{"compound": "ordered TaGaOBr₀.₅Cl₃.₅", "space_group": "P1", "method": "SevenNet-l3i5 (machine-learned potential)", "remark": "doubtful: it includes the strain energy of another functional's geometry", "ΔH_mix relative to TaGaOCl₄ (C2) and TaGaOBr₄ (C2) [meV/atom]": -3.921}